Simulation summary

Q: What does B2GP-PLYP-D3(BJ)//ωB97X-D3(BJ) give for the gas-phase ion-pair formation e⁻ + Zr(NEt2)2 → Zr(NEt2)⁻ + NEt2⁺ (rearranged) + e⁻ (remark: not checked against measurements; a ground state's spin is unsure; spin-contaminated; an electronic state is unsure)?
A: The thermochemical threshold at 0 K is 8.65 eV.

Task: estimate the rev-vdW-DF2 result for dissociation of adsorbed AlH2Cl into adsorbed AlH2 and an adsorbed Cl atom on Al-terminated γ-TiAl(110) (remark: this method missed its lab check; a bond is so stretched that an adsorbate may be little more than its pieces).
Answer: Ea from the adsorbed reactant 0.55 eV

Task: estimate the r2SCAN+rVV10 result for a free-standing (101) film of 8 cation layers cut from tetragonal (P42/nmc) Hf0.5Zr0.5O2 (indexed on a 3.6 × 3.6 × 5.2 Å cell, Hf and Zr in alternate planes, with 4 × (O replaced by 2 F) on each face per 45 Å² cell) (remark: not checked against measurements; the film left that phase as it relaxed, and what it became depends on the search).
Answer: d_7,8 (cation layers numbered from the higher-E_vac surface) 3.201 Å

Q: What does r2SCAN give for an O atom (bonded to 3 Ga at 1.84 to 1.99 Å) in amorphous In-Ga-Zn-O (In:Ga:Zn = 2:2:1) (quenched sample no. 5, free of defects) (remark: such values missed their lab check; a learned potential made the glass)?
A: The electric quadrupole coupling constant C_Q of the O-17 nucleus is 5.38 MHz and the electric-field-gradient (EFG) asymmetry η is 0.53.

Task: estimate the ωB97M-V//ωB97X-D3(BJ) result for the gas-phase reaction CoFCl2⁻ → CoCl2 + F⁻ (remark: not checked against measurements).
Answer: 0 K dissociation energy 3.71 eV

Q: What does rev-vdW-DF2 give for hexagonal Cu3P (remark: not checked against measurements)?
A: The formation enthalpy (from solid Cu and black phosphorus) is 0.0 eV atom⁻¹.

Q: What does PBE0-D3(BJ)//ωB97X-D3(BJ) give for electron-impact ion-pair formation from gas-phase IrCl2Br2 giving IrClBr2⁺ and Cl⁻ (remark: not checked against measurements; a ground state's spin is unsure)?
A: The thermochemical threshold at 0 K is 7.94 eV.

Task: estimate the DD-r2SCAN result for the V_Si–Li_i pair in Si (net spin moment: 3 μB for charge 0, 2 μB for charge -1) (remark: the spin is unsure).
Answer: offset ΔQ of the potential energy curve minima for charge states 0 and -1 2.53 amu^½ Å and maximum displacement of any atom between the q = 0 and q = -1 geometries 0.24 Å

Task: estimate the ωB97M-V/C-PCM//B3LYP-D4 result for the aqueous cleavage of the B-N bond of B(OH)2-NHB(NH2)2 (a cluster model of boron nitride) by HF (3 added explicit waters, c(etchant) = 1 mol/L, along the associative path) (remark: this method missed its lab check).
Answer: overall free-energy barrier ΔG‡ (25 °C, largest climb from the reactants or any earlier minimum) 70.4 kJ/mol and log10 of the pseudo-first-order Eyring rate constant per bond in s⁻¹ at 25 °C and 1 mol/L etchant 0.5

Q: What does RPBE on rescaled rev-vdW-DF2 geometries give for atomic N on the Al-terminated Al3Ta(110) surface (1.4 N atoms/nm², most stable site) (remark: the same calculation in rev-vdW-DF2 missed its lab check on pure metals)?
A: The adsorption energy of N relative to gas-phase NH3 − 3/2 H2 (negative = exothermic) is 0.35 eV.

Task: estimate the DD-r2SCAN result for a S_O center in sapphire (Al2O3) (net spin moment: 0 μB for charge +4, 1 μB for charge +3) (remark: it has rearranged away from the named sites; one charge is never the lowest (negative U); an unsure charge correction; such values missed their lab check).
Answer: relaxation energy in charge state +4, from the equilibrium geometry of charge state +3 3.06 eV, Huang–Rhys factor S for relaxation in charge state +4 from the geometry of charge state +3 49, accepting-mode phonon energy ħΩ for charge state +4, along the +4/+3 configuration coordinate 58 meV, relaxation energy in charge state +3, from the equilibrium geometry of charge state +4 2.40 eV, Huang–Rhys factor S for relaxation in charge state +3 from the geometry of charge state +4 54 and accepting-mode phonon energy ħΩ for charge state +3, along the +4/+3 configuration coordinate 40 meV

Q: What does ωB97M-V without VV10//ωB97X-D3(BJ) give for gaseous InMe2(NMe3) (name: dimethyl(trimethylamine)indium)?
A: The molecular dipole moment is 3.99 D.

Task: estimate the rev-vdW-DF2//r2SCAN+rVV10 result for the reaction SiH3* → SiH2* + H* (decomposition of an adsorbed fragment; the group's H moves to a surface Ge atom that is bonded to its site, and its Si atom bonds to a surface Ge atom that is bonded to its site) at neighbouring atoms of two dimers in one row (Ge-SiH3 and Ge-H) on Ge(001) 2×1 surface without co-adsorbates (2.56 nm² simulation cell) (remark: r2SCAN+rVV10 missed its lab check on barriers; a state with two lone dangling bonds may have a lower, spin-polarized form).
Answer: activation energy barrier (Ea) 0.65 eV and reverse barrier height Eb,rev 0.26 eV

Q: What does r2SCAN + Landauer transport give for the Si-terminated fluorite NiSi2(111) / 8 N atoms per nm² / Si-terminated fluorite NiSi2(111) junction (listed from the bottom up, close-packed rows parallel, the two leads twinned) (remark: this method missed its lab check on sharp joins of pure metals; an idealized interface; a lower structure may exist)?
A: The RA product is 6.71 fΩ m², the average probability of electron reflection is 79.3 % and the Landauer conductance per unit area is 0.1182 ×10¹⁵ S/m².

Task: estimate the ωB97M-V without VV10//ωB97X-D3(BJ) result for gaseous VOF3 (name: trifluorooxovanadium) (remark: not checked against measurements).
Answer: isotropic static electronic polarizability 5.27 Å³

Task: estimate the r2SCAN result for TiSi2 (Fddd) (C54 structure, axes b < a < c, in compression along [001], other stresses relaxed).
Answer: deformation energy (0.8% compressive strain) 1.2 meV/atom, deformation energy (2% compressive strain) 7.7 meV/atom, deformation energy (4% compressive strain) 32.2 meV/atom, deformation energy (6% compressive strain) 75.1 meV/atom, deformation energy (8% compressive strain) 138.5 meV/atom and deformation energy (10% compressive strain) 224.4 meV/atom

Task: estimate the HSE06 (partly with r2SCAN force constants) + T-matrix and Boltzmann transport result for a C_Al center in AlAs (charge state -1, free-carrier scattering neglected, defect concentration 1 × 10²⁰ cm⁻³) (remark: the same calculation in r2SCAN missed its lab check on dopants that give free carriers; the defect's scattering is probably a little low; from a small supercell, whose images affect the defect strongly; the force constants are rough).
Answer: phononic thermal conductivity kph at 200 K 54.9 W/(m K), phononic thermal conductivity kph at 400 K 33.3 W/(m K) and phononic thermal conductivity kph at 600 K 24.0 W/(m K)

Task: estimate the HSE06 on r2SCAN geometries result for an O atom (bonded to 1 Ga and 2 Zn; 3.73 Å from the defect) at an O vacancy (charge +2; the missing O was bonded to 2 In and 1 Zn; nearest metals In at 2.2 Å, In at 2.4 Å, Zn at 2.6 Å, Zn at 3.7 Å and Zn at 3.7 Å) in reduced-density amorphous InGaZnO4 (ρ = 5.53 g cm⁻³) (remark: such values missed their lab check; a learned potential made the glass).
Answer: electric quadrupole coupling constant C_Q of the O-17 nucleus 5.40 MHz

Task: estimate the harmonic transition-state theory on rev-vdW-DF2 result for the decomposition of chemisorbed or physisorbed Al(CH3)2Br to surface-bound Al(CH3)2 and Br on Al/Sc-terminated Al3Sc(111) (remark: this method missed its lab check on barriers; the saddle is mainly another motion than the bond's breaking).
Answer: log₁₀ of the forward rate constant kf (s⁻¹) at 200 °C 10.4, log₁₀ of the forward rate constant kf (s⁻¹) at 300 °C 10.8, log₁₀ of the forward rate constant kf (s⁻¹) at 400 °C 11.0, log10 of the reverse rate constant in s⁻¹ at 300 °C, per site at unit coverages 8.5 and log10 of the reactive uptake coefficient per gas-surface collision at T = 300 °C 0.0

Q: What does scalar-relativistic ωB97M-V give for a pair of neutral C and Pt atoms in vacuum (lowest electronic state found, relative to the separated-atom limit) (remark: not checked against measurements; lacks spin-orbit coupling, which matters here)?
A: The interaction energy at a separation of 1.4 Å is -3.130 eV and the interaction energy at a separation of 1.5 Å is -5.011 eV.

Task: estimate the HSE06 result for the H_i–N_i pair in m-HfO2 (charge -1, spin 1/2, about C1 symmetry, nucleus: O with 1 N at 2.06 Å, 3 Hf at 2.09 to 2.15 Å and 1 H at 2.26 Å, 2.06 Å from the atom with the most spin) (remark: this charge is never the stable one).
Answer: principal component of A(¹⁷O) with the smallest absolute value 0.17 MHz, ¹⁷O HFC principal value Aii (second largest in magnitude) 0.54 MHz, ¹⁷O A-tensor eigenvalue of largest magnitude -174 MHz and core-polarisation term of the isotropic ¹⁷O HFCC 50.4 MHz

Task: estimate the r2SCAN + T-matrix result for a Ga_Si center in beta-Si3N4 (net charge -1 e) (remark: not checked against measurements; the defect's scattering is probably a little low; a weak resonance can come from the cell's size; this method makes the pure crystal's conductivity far too high).
Answer: ν_res for phonon scattering 5.1 THz

Q: What does r2SCAN+rVV10//ωB97M-V give for the gas-phase reaction SiH2Br2 → SiHBr + HBr (remark: the same calculation in ωB97M-V missed its lab check on main-group barriers; the saddle lies below the separated products)?
A: The ΔH‡(298 K), single step is 250.4 kJ/mol.

Task: estimate the r2SCAN on r2SCAN+rVV10 geometries result for a C atom (bonded to 2 F, and to 2 Ir of the surface) of intact adsorbed CF2 on pristine Ir(111) (adsorption density 0.98 nm⁻²).
Answer: Bader effective charge of carbon in the ground state 1.01 e, C Bader charge (core-hole state, incl. hole charge) 0.32 e and core-hole-induced increase in the adsorbate's Bader electron count (overestimates CT) 1.09